Computed values

tetragonal InGaN₂ (P4̄m2), at 10 GPa; PBEsol on HSE06 bands + SOC; electron mobility at 300 K (mean over directions) 2393 cm²/(V s); electron mobility at 300 K (in the basal plane) 2461 cm²/(V s); electron mobility at 300 K (along c) 2259 cm²/(V s); hole mobility at 300 K (mean over directions) 131.3 cm²/(V s); hole mobility at 300 K (in the basal plane) 137.5 cm²/(V s); hole mobility at 300 K (along c) 119.0 cm²/(V s)
AlPO4 (Cmmm); PBEsol on HSE06 bands + SOC; electron mobility at 300 K (mean over directions) 239.3 cm²/(V s)
orthorhombic ScGa₂AlN₄ (Amm2), +0.75% uniaxial strain along [100]; PBEsol on HSE06 bands + SOC; electron mobility at 300 K (mean over directions) 1082 cm²/(V s); electron mobility at 300 K (along the stress) 1166 cm²/(V s); electron mobility at 300 K (across the stress, on average) 1040 cm²/(V s); hole mobility at 300 K (mean over directions) 34.48 cm²/(V s); hole mobility at 300 K (along the stress) 11.83 cm²/(V s); hole mobility at 300 K (across the stress, on average) 45.81 cm²/(V s)
trigonal MgZnO₂ (P3m1), -1% biaxial strain in the (0001) plane; PBEsol on HSE06 bands + SOC; electron mobility at 300 K (mean over directions) 188.2 cm²/(V s); electron mobility at 300 K (in the strained plane, on average) 210.1 cm²/(V s); electron mobility at 300 K (normal to the strained plane) 144.6 cm²/(V s)
hexagonal GaBNAs (P6̄m2); PBEsol on HSE06 bands + SOC; electron mobility at 300 K (mean over directions) 1538 cm²/(V s); electron mobility at 300 K (in the basal plane) 2191 cm²/(V s); electron mobility at 300 K (along c) 231.5 cm²/(V s); hole mobility at 300 K (mean over directions) 721.1 cm²/(V s); hole mobility at 300 K (in the basal plane) 1033 cm²/(V s); hole mobility at 300 K (along c) 97.78 cm²/(V s)
cubic aluminum nitride (F4̄3m); PBEsol on HSE06 bands + SOC; electron mobility at 300 K (mean over directions) 629.2 cm²/(V s); hole mobility at 300 K (mean over directions) 27.13 cm²/(V s) [experimental value: AlN (P63mc): electron mobility = 426 cm²/(V s), hole mobility = 14 cm²/(V s) (298 K)]
delafossite silver aluminate (R3̄m); PBEsol on HSE06 bands + SOC; electron mobility at 300 K (mean over directions) 103.3 cm²/(V s); electron mobility at 300 K (in the basal plane) 61.69 cm²/(V s); electron mobility at 300 K (along c) 186.6 cm²/(V s); electron mobility at 300 K (in the strained plane, on average) 124.1 cm²/(V s); electron mobility at 300 K (normal to the strained plane) 61.69 cm²/(V s)
RbNaCdSe2 (I-4m2); PBEsol on HSE06 bands + SOC; electron mobility at 300 K (mean over directions) 132.2 cm²/(V s); electron mobility at 300 K (in the basal plane) 136.3 cm²/(V s); electron mobility at 300 K (along c) 123.9 cm²/(V s)
rhombohedral Zn₂SeTe (R3m); PBEsol on HSE06 bands + SOC (remark: doubtful); electron mobility at 300 K (mean over directions) 760.1 cm²/(V s); electron mobility at 300 K (in the basal plane) 744.0 cm²/(V s); electron mobility at 300 K (along c) 792.3 cm²/(V s); electron mobility at 300 K (in the strained plane, on average) 744.0 cm²/(V s); electron mobility at 300 K (normal to the strained plane) 792.3 cm²/(V s); hole mobility at 300 K (mean over directions) 172.4 cm²/(V s)
rhombohedral In₂TeSe (R3m); PBEsol on HSE06 bands + SOC; electron mobility at 300 K (mean over directions) 1338 cm²/(V s); electron mobility at 300 K (in the basal plane) 1024 cm²/(V s); electron mobility at 300 K (along c) 1964 cm²/(V s); hole mobility at 300 K (mean over directions) 244.9 cm²/(V s); hole mobility at 300 K (in the basal plane) 90.31 cm²/(V s); hole mobility at 300 K (along c) 554.0 cm²/(V s)
2H-tungsten diselenide; PBEsol on HSE06 bands + SOC (remark: doubtful); electron mobility at 300 K (mean over directions) 204.5 cm²/(V s); electron mobility at 300 K (along c) 207.8 cm²/(V s) [experimental value: electron mobility = 100 cm²/(V s)]
trigonal NaGaSbH (P3m1); PBEsol on HSE06 bands + SOC; electron mobility at 300 K (mean over directions) 193.7 cm²/(V s); electron mobility at 300 K (in the basal plane) 233.4 cm²/(V s); electron mobility at 300 K (along c) 114.1 cm²/(V s); hole mobility at 300 K (mean over directions) 192.5 cm²/(V s); hole mobility at 300 K (in the basal plane) 283.2 cm²/(V s); hole mobility at 300 K (along c) 11.06 cm²/(V s)